Computed values

MgHfN2 (space group I41/amd) by hybrid DFT (HSE06) => lowest optical phonon at the zone centre (negative if imaginary) 135.9 cm⁻¹
Na2SiSeO6 (space group R3) by r²SCAN+D3(BJ) => energy of formation -1.82 eV per atom
MnGaSi (space group I4/mmm), +1% biaxial strain in the (001) plane by DFT (PBEsol) (remark: without LO-TO splitting) => top optical phonon 457 cm⁻¹
KCuO (space group #63) by hybrid DFT (HSE06) (remark: doubtful) => mean electron mass 1.16 electron masses